Simulation summary

Within DFT-r2SCAN, NH4AlGeO4 in Pna21 is found to have a m*_DOS,h of 4.88 m₀, a smallest splitting between the lowest and next conduction bands near the conduction band minimum of 1.43 eV, an electron effective mass in the lightest direction of 0.45 m₀, a CB to CB+1 separation ΔE at the CBM k-point of 1.96 eV, a hole effective mass in the lightest direction of 5.34 m₀ and a m_h* along the heaviest direction of 7.76 m₀.